First-principles data

tetragonal cesium sodium selenide CsNaSe in P42/mmc | DFT (PBEsol) | lowest ω_opt(Γ) (< 0 if imaginary): -66.68 cm⁻¹
rhombohedral La2Ge2S in R-3m | DFT (PBEsol) (remark: without LO-TO splitting) | highest optical phonon frequency at Γ: 232 cm⁻¹
cubic tungsten triselenide (WSe3) in Pm-3m, +0.8% isotropic strain within the (001) plane | r2SCAN+SOC (remark: doubtful) | elastic strain energy: 1.729 meV per atom
trigonal intermetallic NbVW in P-3m1, [0001]–[1-100] shear strain: +3.6% | r2SCAN meta-GGA (remark: without LO-TO splitting) | highest optical phonon frequency at Γ: 274 cm⁻¹